- zinc-blende GaP [F-43m], Si on Ga's site next to a vacancy of P, charge -1, spin 1/2, about C1 symmetry, nucleus: P with 4 Ga at 2.35 to 2.41 Å, 2.41 Å from the atom with the most spin: DD-PBE0 on HSE06 geometries (remark: a lower, rearranged state exists; the isotropic part lacks core polarization) A_iso(³¹P) 149 MHz, ³¹P anisotropic hyperfine coupling constant b (A∥ = a + 2b) 19.9 MHz